First-principles data

At the DFT-HSE06 level, orthorhombic Ti2HfO (Cmmm) shows a calculated band gap of 0.0 eV.

At the r2SCAN+rVV10 level, a neutral Y antisite on the In site in hexagonal In2RhY6 (P-62m) (27-atom host supercell) shows a density of states within about 0.4 eV of the Fermi level of 1.205 states/eV per atom.